DFT results

Calculations on SnBi3 [R-3m] with r2SCAN+rVV10 yield a real part of the dielectric constant at a wavelength of 633 nm of -34 and an Im(ε) at 633 nm of 33.
With r²SCAN, we obtain for ZrTi2In [P4/mmm, #123] a real part of the dielectric constant at a wavelength of 633 nm of 1.5 and an Im(ε) at 633 nm of 22.
With r²SCAN, we obtain for Ti3Rh12Sn [P4/mmm, #123] a real part of the dielectric constant at a wavelength of 633 nm of -5.5 and an Im(ε) at 633 nm of 38.
Calculations on ScHfAl2 [P4/mmm, #123] with r²SCAN yield a real part of the dielectric constant at a wavelength of 633 nm of 1.0 and an Im(ε) at 633 nm of 19.